Computed values

We ran PBE+D3(BJ) on AuScF4 (Cmmm, No. 65) and found that its E_form is -2.56 eV/atom.
When YAl2BO6 (R32, No. 155) is calculated with MACE-MPA-0 (machine-learned potential), the E_form is -2.77 eV/atom.
We ran PBEsol on silicon dioxide (SiO2) (Ima2, No. 46) and found that its E_form is -2.87 eV/atom. In experiments on SiO2 (α), the formation enthalpy is -910.7 kJ/mol (single crystal, 298.15 K, calorimetry).
When TlAu3S2 (C2/m, No. 12) is calculated with r²SCAN, the E_form is -0.12 eV/atom.